First-principles data

formula & space group & method & median energy of the optical transitions [eV] \\
\hline
Y4N2STe2 & No. 12 & HSE06 & 5.723 \\
sodium antimony disulfide & No. 12 & r²SCAN & 4.012 \\
SnC2N4 & No. 224 & r²SCAN & 7.546 \\
CsKTeCl4I2 & No. 119 & mBJ & 5.156 \\